[r²SCAN] C substituting for Si at the coincidence interface of tetragonal MoSi2(110) with bcc Ta(110), one solute atom per 1.06 nm², matched at 3:7 surface cells, rotated by 24.7°, Ta strained by 1.4% and -3.1% (remark: not checked against measurements; an idealized interface, with no sites tried inside the Ta; the conductor would break within itself first): free-surface segregation energy from a substitutional site in bulk MoSi₂, solute on the Ta fracture surface (negative if bound) = -4.07 eV
[r2SCAN + one-dimensional multiphonon theory with HSE06 coupling] aluminium nitride (AlN), As dopant on an Al site (As_Al), total magnetic moment 0 μB for q = +2 and 1 μB for q = +1 (remark: one charge is never the lowest (negative U); from an extrapolated curve; near or past the s-wave limit, so it only shows fast capture; such values missed their lab check badly, and real capture can be far faster): electron capture cross-section σ_n at 300 K via direct multiphonon emission, defect charge q = +2 before capture = 2e-13 cm²
[r2SCAN+rVV10] regular Si-O bond adjacent to the Al₂O₃/4H-SiC(0001) interface, 0.0 Å into the amorphous Al2O3 from interface 1, the Si face, (0001), of 4H-SiC against Al2O3, total charge 0, reaction: Si-O + H2 → Si-H + H-O (remark: one path at one site in one model; not checked against measurements): initial-state energy relative to the isolated neutral site and gas-phase H₂ = 0.48 eV, E_TS − E(site⁰) − E(H₂, gas) = 2.91 eV, final-state energy relative to the isolated neutral site and gas-phase H₂ = 1.75 eV
[RPBE] cadmium(II) telluride (CdTe) (F-43m), shear plane (110), shear direction [1-10], remaining stresses zero: Cauchy shear stress at 1.4% shear strain = 0.11 GPa, Cauchy shear stress at 3.5% shear strain = 0.28 GPa, Cauchy shear stress at 7% shear strain = 0.56 GPa, Cauchy shear stress at 10.5% shear strain = 0.82 GPa, Cauchy shear stress at 14% shear strain = 1.07 GPa, Cauchy shear stress at 17.5% shear strain = 1.30 GPa
[r²SCAN] gallium zinc oxide (amorphous, 1 Ga per 1 Zn), Zn atom (bonded to 4 O; 3.20 Å from the defect) at an O vacancy with one H 2.2 Å away (charge -1; as H on metal; the missing O was bonded to 2 Ga and 2 Zn; the metals nearest to the vacant site are Ga at 1.4 Å, Ga at 1.6 Å, Zn at 2.1 Å, Zn at 2.6 Å and Zn at 2.7 Å) (remark: such values missed their lab check; a learned potential made the glass; metals trap two of the electrons): ⁶⁷Zn quadrupole coupling constant (C_Q) = -12.7 MHz, electric-field-gradient (EFG) asymmetry η = 0.09
[r²SCAN] zinc-blende AlAs (F-43m), interstitial H next to interstitial H, charge 0, atom: Al with 4 As at 2.45 to 2.49 Å, 2.3 Å from the defect: ground-state Bader charge of Al = 1.99 e, defect-induced change in the Bader charge on aluminum = 0.00 e
[harmonic transition-state theory on rev-vdW-DF2] reaction of adsorbed NiHCl with adsorbed H to form adsorbed NiCl and adsorbed H₂ on the Al-terminated (100) facet of NiAl (remark: this method missed its lab check on barriers; no saddle was found on the path): log10 of the forward rate constant in site⁻¹ s⁻¹ at 200 °C and unit coverages = 3.1, log10 of the forward rate constant in site⁻¹ s⁻¹ at 300 °C and unit coverages = 5.6, log10 of the forward rate constant in site⁻¹ s⁻¹ at 400 °C and unit coverages = 7.3, log10(k_rev/s⁻¹) at 300 °C, per site at unit coverages = 12.2
[RPBE at r2SCAN's lattice] rutile stannic oxide, N dopant on an O site next to an In dopant on a Sn site (N_O–In_Sn), charge +4, C1 symmetry, local vibrational mode: the highest of 4, mainly a stretch of O-N (remark: its lab check passed, but had no case like this): harmonic vibrational frequency = 1241 cm-1